Calculated properties

| Formula | Symmetry | Method | Remark | Result |
|---|---|---|---|---|
| GeBrCl | Pnma, no. 62 | r²SCAN+rVV10 | - | frequency of the lowest-lying optical mode 16 cm-1; highest Γ-point phonon frequency including LO–TO splitting 270 cm-1 |
| Pt2Li2B | Pbam, no. 55 | DFT-PBEsol | - | intrinsic resistivity at 300 K 12.8 μΩ·cm |
| SbO2 | Pnna, no. 52 | r²SCAN+rVV10 with independent particles and HSE06's gap | - | IPA optical dielectric constant 4.58; Abbe number V_d 21.7; variation of the optical absorption onset with polarisation 0.38 eV; linear absorption coefficient at a wavelength of 589 nm 0.00 per μm |
| NbLi7O4F4 | Fmm2, no. 42 | DFT-r2SCAN | - | enthalpy of formation -2.87 eV/atom |
| AlHgZr3 | Cmmm, no. 65 | DFT-r2SCAN | - | ω_log (r2SCAN) 14.0 meV; defect-free London length λ_L with the r2SCAN functional 85 nm; ξ_clean (r²SCAN) 283 nm; superconducting gap variation over the Fermi surface (r2SCAN) 36 %; electron–phonon coupling constant times mean square phonon energy in r2SCAN 140 meV² |
| InHgTe2Br | Pmn2_1, no. 31 | r²SCAN+rVV10 | - | atomic volume 35.7 Å³ per atom |
| VTl3O4 | Imm2, no. 44 | r²SCAN+rVV10 | - | enthalpy of formation -1.69 eV/atom |
| Cd2PI | P-4m2, no. 115 | r²SCAN+rVV10 | - | enthalpy of formation -0.33 eV/atom |
| BiTl2HgAu2 | Fmm2, no. 42 | DFT-PBE | - | enthalpy of formation -0.02 eV/atom |
| KGeBrCl2 | Pnma, no. 62 | r²SCAN+rVV10 | - | density 3.03 g/cm3; E_coh 3.24 eV/atom |
| GdCo3B2 | P6/mmm | PBEsol, quasi-harmonic to first order | - | direction-averaged linear CTE at room temperature from PBEsol 7.9 ×10⁻⁶ K⁻¹; PBEsol mean coefficient of linear thermal expansion (CLTE) between 300 and 1000 K 9.3 ×10⁻⁶ K⁻¹; PBEsol Grüneisen parameter γ at room temperature 1.57; thermal pressure coefficient αK_T at room temperature (PBEsol) 5.17 MPa/K |
| In2C3N6 | C2/m, no. 12 | DFT-r2SCAN | without LO-TO splitting | top zone-centre optical mode 2105 cm-1 |